Simulation summary

With HSE06, we obtain for the (010) surface of Ba3NF3 [P21/m] (6.0 Å film) an E_surf of 0.5 J/m².